Calculations on a free-standing (111) slab of monoclinic (P21/c) HfO2 with 6 cation layers (bare, doped with 1 Al for Hf and 1 interstitial H per 49 Å² cell, dopants in the second cation layer) with LDA on r²SCAN+rVV10 geometries (remark: the same calculation in r2SCAN+rVV10 missed its lab check) yield a segregation energy relative to the film center (negative = favorable) of -0.255 eV per Al. With one-shot HSE06 on r²SCAN+rVV10 orbitals and geometries, we obtain for a freestanding anatase (I41/amd) TiO2 (101) slab with 6 cation layers (2×1 cell, bare, doped with 2 Al for Ti and 1 O vacancy per 39 Å² cell, dopants in the outermost cation layer) (remark: the same calculation in r2SCAN+rVV10 missed its lab check) a segregation energy relative to the film center (negative = favorable) of -0.046 eV per Al. Calculations on a substrate-free ZrO2 film with a thickness of 6 cation layers, cut parallel to the (010) plane of the polar Pca21 crystal (polar axis c, 2×1 cell, bare, doped with 1 Al for Zr and 1 interstitial H per 54 Å² cell, dopants in the second cation layer) with one-shot HSE06 on r²SCAN+rVV10 orbitals and geometries (remark: the same calculation in r2SCAN+rVV10 missed its lab check) yield a segregation energy relative to the film center (negative = favorable) of -0.829 eV per Al.